LDA predicts that C15 CaAl₂ [Fd-3m] has a near-Fermi-level density of states (DOS, window half-width ≈ 0.2 eV) of 0.464 states/eV per atom.
GGA-PBEsol predicts that Cu₂Pt [Immm] has a near-Fermi-level density of states (DOS, window half-width ≈ 0.2 eV) of 0.413 states/eV per atom, an average Fermi velocity of 6.436 10⁵ m/s, a free-carrier plasma energy averaged over all directions of 6.234 eV and a direction-averaged ρλ of 8.991 10⁻¹⁶ Ω m².
GGA-PBEsol predicts that CoAuPb4 [I422] has a near-Fermi-level density of states (DOS, window half-width ≈ 0.2 eV) of 0.845 states/eV per atom, a spin polarisation in the vicinity of the Fermi level of -45.70 % and a maximum site-projected spin moment of 1.440 μB.
revTPSS gives ordered PdGe₀.₅Si₀.₅ [P4/mmm] (at 8 GPa) a near-Fermi-level density of states (DOS, window half-width ≈ 0.2 eV) of 0.372 states/eV per atom.
GGA-PBEsol predicts that Mn [Fm-3m] has a near-Fermi-level density of states (DOS, window half-width ≈ 0.2 eV) of 1.444 states/eV per atom, an average Fermi velocity of 4.135 10⁵ m/s, a VRH shear modulus G of 138.5 GPa, a modulus of elasticity (Hill average) of 361.8 GPa, an elastic stiffness constant C11 of 428.6 GPa and an elastic stiffness constant C12 of 252.4 GPa. Experiment gives Mn (I-43m) a shear modulus of 80 GPa and a Young's modulus of 200 GPa (293 K).
SCAN predicts that LaRhGe₃ [I4mm] has a near-Fermi-level density of states (DOS, window half-width ≈ 0.2 eV) of 0.318 states/eV per atom.
MS2 predicts that bcc Mo has a near-Fermi-level density of states (DOS, window half-width ≈ 0.2 eV) of 0.582 states/eV per atom, an average Fermi velocity of 8.248 10⁵ m/s, a VRH shear modulus G of 133.6 GPa, a modulus of elasticity (Hill average) of 345.5 GPa, an elastic stiffness constant C11 of 500.1 GPa and an elastic stiffness constant C12 of 167.3 GPa. In the lab, Mo (Im-3m) shows a shear modulus of 125 GPa (bcc, polycrystal), a Young's modulus of 320 GPa (bcc), a C11 of 463.7 GPa (bcc, 298 K) and a C12 of 176 GPa (single crystal, 293 K, ultrasonic).
r2SCAN+D3(BJ) gives CuZnSSe [P3m1] a near-Fermi-level density of states (DOS, window half-width ≈ 0.2 eV) of 0.477 states/eV per atom and an average Fermi velocity of 3.907 10⁵ m/s.
r²SCAN gives FeNiB2 [Amm2] a near-Fermi-level density of states (DOS, window half-width ≈ 0.2 eV) of 0.277 states/eV per atom, an average Fermi velocity of 4.359 10⁵ m/s, a spin polarisation in the vicinity of the Fermi level of 9.82 % and a maximum site-projected spin moment of 1.629 μB.
SCAN predicts that HfNbWC₃ [P3m1] has a near-Fermi-level density of states (DOS, window half-width ≈ 0.2 eV) of 0.338 states/eV per atom.
LAK predicts that YNiC₂ [Amm2] (-3% biaxial strain in the (001) plane) has a near-Fermi-level density of states (DOS, window half-width ≈ 0.2 eV) of 0.317 states/eV per atom, an average Fermi velocity of 3.592 10⁵ m/s, a strain energy per atom of 22.00 meV/atom and a mean in-plane normal stress in the tension-positive convention of -9.857 GPa.
GGA-PBEsol predicts that TaN [P6₃/mmc] has a near-Fermi-level density of states (DOS, window half-width ≈ 0.2 eV) of 0.260 states/eV per atom.
LDA gives ZrNb₂MoN₄ [P-3m1] (+1% biaxial strain in the (11-20) plane) a near-Fermi-level density of states (DOS, window half-width ≈ 0.2 eV) of 0.366 states/eV per atom.
GGA-PBEsol predicts that W₂MoGe₃Si₃ [I4mm] (+2% biaxial strain in the (001) plane) (remark: doubtful: the average over energy may be far from the value at the Fermi level itself, and can even change the other way) has a near-Fermi-level density of states (DOS, window half-width ≈ 0.2 eV) of 0.155 states/eV per atom.
GGA-PBE predicts that C15 HfZn₂ has a near-Fermi-level density of states (DOS, window half-width ≈ 0.2 eV) of 1.144 states/eV per atom.
GGA-PBE predicts that MnAs [P6₃/mmc] has a near-Fermi-level density of states (DOS, window half-width ≈ 0.2 eV) of 0.709 states/eV per atom, an average Fermi velocity of 3.341 10⁵ m/s, a spin polarisation in the vicinity of the Fermi level of -16.83 % and a maximum site-projected spin moment of 2.572 μB. Measurements on it find an ordered moment of 2.7 μB (powder, for Mn, 293 K, form factor extrapolated to H = 0, neutron diffraction).
GGA-PBE gives TaPbS2 [P63/mmc] (-0.8% biaxial strain in the (0001) plane) (remark: doubtful) a near-Fermi-level density of states (DOS, window half-width ≈ 0.2 eV) of 0.366 states/eV per atom and a strain energy per atom of 1.523 meV/atom.
GFN1-xTB (tight binding) predicts that SnGe7 [Cm] (+6.75% shear strain between [010] and [100]) has a near-Fermi-level density of states (DOS, window half-width ≈ 0.2 eV) of 0.056 states/eV per atom, a strain energy per atom of 9.792 meV/atom and a shear stress component of 1.777 GPa.
r²SCAN predicts that TiNbO4 [I-4m2] (-1.6% uniaxial strain along [110]) has a near-Fermi-level density of states (DOS, window half-width ≈ 0.2 eV) of 0.429 states/eV per atom, a spin polarisation in the vicinity of the Fermi level of 79.02 %, a maximum site-projected spin moment of 0.505 μB, a strain energy per atom of 1.254 meV/atom and a uniaxial stress (tension positive) of -1.905 GPa.
GGA-PBE predicts that tetragonal YC₂ [I4/mmm] (+1% biaxial strain in the (100) plane) has a near-Fermi-level density of states (DOS, window half-width ≈ 0.2 eV) of 0.271 states/eV per atom, an average Fermi velocity of 8.969 10⁵ m/s, a strain energy per atom of 2.522 meV/atom and a mean in-plane normal stress in the tension-positive convention of 2.944 GPa.
GGA-PBEsol predicts that W₂MoCrN₄ [Cm] (remark: doubtful) has a near-Fermi-level density of states (DOS, window half-width ≈ 0.2 eV) of 0.520 states/eV per atom.
PBE+D3 gives InGaNAs [P3m1] a near-Fermi-level density of states (DOS, window half-width ≈ 0.2 eV) of 0.329 states/eV per atom and an average Fermi velocity of 4.507 10⁵ m/s.
SCAN gives ZnCdO2 [P4/mmm] (+1.2% biaxial strain in the (100) plane) a near-Fermi-level density of states (DOS, window half-width ≈ 0.2 eV) of 0.083 states/eV per atom, a strain energy per atom of 2.333 meV/atom and a mean in-plane normal stress in the tension-positive convention of 3.054 GPa.
LDA predicts that CdSnSe₂ [P4mm] has a near-Fermi-level density of states (DOS, window half-width ≈ 0.2 eV) of 0.217 states/eV per atom and an average Fermi velocity of 4.758 10⁵ m/s.